compound, space group, system, functional, remark, result
SnMo2Se2Te4, P3m1, -, LDA, doubtful: it includes the strain energy of another functional's geometry, energy of formation -0.15 eV per atom
NiHf intermetallic, "P31m, trigonal", -, r²SCAN, -, lattice constant a 7.619 Å; lattice constant c 5.626 Å; density 12.53 g/cm³; mean distance to the nearest neighbour 2.601 Å; shortest distance from Ni to another atom 2.515 Å
iridium germanide IrGe, "Pnma, orthorhombic", pressurized to 9 GPa, GGA-PBEsol, -, reflectance at 589 nm 42.30 %; refractive index at 589 nm 3.934; extinction coefficient at 589 nm 1.712; refractive index at 193 nm 2.563; extinction coefficient at 193 nm 2.558
K3SiCl7, P4/mbm, -, HSE06@PBE, -, calculated band gap 4.76 eV